Calculated properties

Compound	Case	Method	Remark	Thermochemical threshold energy at 0 K [eV]
the gas-phase dissociative electron attachment e⁻ + Ge(CF3) → Ge⁻ + CF3	-	r2SCAN-D4//ωB97X-D3(BJ)	not checked against measurements	1.02
the gas-phase dissociative ionization e⁻ + RhCp(CO)(PMe3) → Rh(CO)(PMe3) + Cp⁺ + 2 e⁻	-	ωB97M-V//ωB97X-D3(BJ)	not checked against measurements	11.92
gas-phase SH⁺ formation via e⁻ + VCl₃(SH) → VCl₃ + SH⁺ + 2e⁻	-	B2GP-PLYP-D3(BJ)//ωB97X-D3(BJ)	not checked against measurements	12.92
electron-induced loss of a singly charged iodine cation from gas-phase CI₂ leaving neutral CI and 2 free electrons	-	PBE0-D3(BJ)//ωB97X-D3(BJ)	-	12.52
the gas-phase dissociative electron attachment e⁻ + SiF2ClI → SiF2Cl + I⁻	-	ωB97M-V//ωB97X-D3(BJ)	not checked against measurements	0.36
the gas-phase dissociative ionization e⁻ + HfCl4(NCMe) → HfCl3(NCMe) + Cl⁺ + 2 e⁻	NCMe: acetonitrile	ωB97M-V//ωB97X-D3(BJ)	not checked against measurements	17.75
the gas-phase dissociative electron attachment e⁻ + SiH2BrI → SiH2Br⁻ + I	-	PBE0-D3(BJ)//ωB97X-D3(BJ)	not checked against measurements	1.20
gas-phase dissociative electron attachment e⁻ + IrCp(CO)(OH2) → Ir(CO)(OH2)⁻ + Cp	-	r2SCAN-D4//ωB97X-D3(BJ)	not checked against measurements	1.74
the gas-phase ion-pair formation e⁻ + GeN → Ge⁻ + N⁺ + e⁻	parent molecule: germanium mononitride	ωB97M-V//ωB97X-D3(BJ)	not checked against measurements	16.83
gas-phase EI fragmentation GeCl₂I + e⁻ → [GeCl₂]⁺ + I + 2e⁻	-	CCSD(T)//ωB97X-D3(BJ)	not checked against measurements	10.87
gas-phase dissociative ionization e⁻ + PhOMe → Ph + OCH3⁺ (rearranged) + 2 e⁻	parent molecule: anisole	CCSD(T)//ωB97X-D3(BJ)	-	11.47
gas-phase dissociative ionization e⁻ + ZnMe(OiPr) → ZnMe⁺ + OiPr + 2 e⁻	-	r2SCAN-D4//ωB97X-D3(BJ)	not checked against measurements	11.09
electron-impact ion-pair formation from gas-phase SiF₃(NiPr₂) yielding SiF₃⁻ and rearranged NiPr₂⁺	-	PBE0-D3(BJ)//ωB97X-D3(BJ)	not checked against measurements	7.17
gas-phase dissociative ionization e⁻ + Ta(O)H(OiPr)2 → TaH(OiPr)2 + O⁺ + 2 e⁻	-	r2SCAN-D4//ωB97X-D3(BJ)	not checked against measurements; a ground state's spin is unsure	22.22
the gas-phase ion-pair formation e⁻ + HNCO → CO⁺ + NH⁻ + e⁻	parent molecule: isocyanic acid	B2GP-PLYP-D3(BJ)//ωB97X-D3(BJ)	not checked against measurements	17.58
dissociative attachment process e + TiOCl → O⁻ + TiCl in the gas phase	-	PBE0-D3(BJ)//ωB97X-D3(BJ)	not checked against measurements	5.37
the gas-phase ion-pair formation e⁻ + Hf(NH2)4 → Hf(NH2)3⁺ + NH2⁻ + e⁻	-	ωB97M-V//ωB97X-D3(BJ)	not checked against measurements	9.72
gas-phase dissociative electron attachment e⁻ + GaBr3(SMe2) → GaBr2(SMe2) + Br⁻	-	B2GP-PLYP-D3(BJ)//ωB97X-D3(BJ)	not checked against measurements	0.57
the gas-phase ion-pair formation e⁻ + AlCl2(NCO) → AlCl(NCO)⁺ + Cl⁻ + e⁻	-	ωB97M-V//ωB97X-D3(BJ)	not checked against measurements	9.10
Al⁻ formation via the gas-phase ion-pair process Al(PH₃) + e → Al⁻ + PH₃⁺ + e	-	B2GP-PLYP-D3(BJ)//ωB97X-D3(BJ)	not checked against measurements	9.69
the gas-phase ion-pair formation e⁻ + SiF3(acac) → SiF2(acac)⁺ + F⁻ + e⁻	acac: acetylacetonato	PBE0-D3(BJ)//ωB97X-D3(BJ)	not checked against measurements	7.94
gas-phase dissociative ionization e⁻ + HfCl4(PMe3) → HfCl3(PMe3)⁺ + Cl + 2 e⁻	-	r2SCAN-D4//ωB97X-D3(BJ)	not checked against measurements	10.55
gas-phase dissociative electron attachment e⁻ + MgCp(NHMe) → Mg(NHMe)⁻ + Cp	-	PBE0-D3(BJ)//ωB97X-D3(BJ)	not checked against measurements	2.40
the gas-phase dissociative electron attachment e⁻ + BH2(OEt) → BH2 + OEt⁻	-	CCSD(T)//ωB97X-D3(BJ)	not checked against measurements	4.37
gas-phase ion-pair formation e⁻ + Pd(allyl)H → PdH⁻ + allyl⁺ + e⁻	-	r2SCAN-D4//ωB97X-D3(BJ)	not checked against measurements	9.22
gas-phase EI fragmentation CFCl₃ + e⁻ → [CFCl₂]⁺ + Cl + 2e⁻	-	CCSD(T)//ωB97X-D3(BJ)	-	11.39
process e⁻ + AlH(OSiH₃) → AlH + SiH₃O⁻ (dissociative attachment, gas phase)	-	r2SCAN-D4//ωB97X-D3(BJ)	not checked against measurements	1.37
gas-phase dissociative ionization e⁻ + SnH3(NHMe) → SnH2(NHMe) + H⁺ + 2 e⁻	-	r2SCAN-D4//ωB97X-D3(BJ)	not checked against measurements	16.46
the gas-phase dissociative ionization e⁻ + Hf(NMe2)3(OiPr) → Hf(NMe2)3⁺ + OiPr + 2 e⁻	-	ωB97M-V//ωB97X-D3(BJ)	not checked against measurements	10.65
gas-phase dissociative ionization e⁻ + PH2(NMe2) → PH2⁺ + NMe2 + 2 e⁻	-	PBE0-D3(BJ)//ωB97X-D3(BJ)	not checked against measurements	12.66
gas-phase dissociative electron attachment e⁻ + Zr(OMe) → Zr + OCH3⁻	-	ωB97M-V//ωB97X-D3(BJ)	not checked against measurements; an atom's spin-orbit lowering may be too small	3.27
the gas-phase dissociative electron attachment e⁻ + MoPhF5 → MoF5 + Ph⁻	-	ωB97M-V//ωB97X-D3(BJ)	not checked against measurements	0.20